First-principles data

* amorphous Ga-Zn mixed oxide with a molar Ga-to-Zn ratio of 2:1, Zn atom (bonded to 4 O; 3.93 Å from the defect) at an O vacancy holding one H (charge +1; as H on metal; the missing O was bonded to 3 Ga; nearest metals Ga at 1.6 Å, Ga at 2.7 Å, Ga at 3.2 Å, Ga at 3.4 Å and Zn at 3.4 Å): HSE06 on r2SCAN geometries (remark: such values missed their lab check; a learned potential made the glass) zinc-67 quadrupolar coupling C_Q 19.3 MHz
* amorphous In-Zn mixed oxide with a molar In-to-Zn ratio of 1:5, Zn atom (bonded to 4 O; 3.52 Å from the defect) at interstitial H (charge -1; as H on metal; nearest metals In at 1.8 Å, Zn at 2.7 Å, In at 2.8 Å, Zn at 2.9 Å and Zn at 2.9 Å): r2SCAN (remark: such values missed their lab check; a learned potential made the glass; usually not the lowest form at this charge; includes a lasting rearrangement of the glass) zinc-67 quadrupolar coupling C_Q 13.9 MHz, quadrupolar asymmetry parameter η_Q 0.70
* amorphous Ga-Zn oxide (Ga:Zn = 1:5), Zn atom (with a share of the trapped electrons; neighbours O at 1.98, 2.04 and 2.09 Å; nearest metal Zn at 2.44 Å; 2.46 Å from the defect) at interstitial H (charge -1; as a hydroxyl; nearest metals Zn at 2.4 Å, Zn at 2.5 Å, Zn at 2.5 Å, Zn at 2.8 Å and Zn at 3.1 Å): r2SCAN (remark: such values missed their lab check; a learned potential made the glass; it may ionize in a larger cell; metals trap two of the electrons, and in HSE06 such forms are almost never as stable as charge +1) zinc-67 quadrupolar coupling C_Q -12.8 MHz, quadrupolar asymmetry parameter η_Q 0.40
* amorphous Ga-Zn mixed oxide with a molar Ga-to-Zn ratio of 1:1, Zn atom (bonded to 5 O at 1.91 to 2.28 Å), no defects, quench #4: r2SCAN with semicore states (remark: such values missed their lab check; a learned potential made the glass) zinc-67 quadrupolar coupling C_Q 35.6 MHz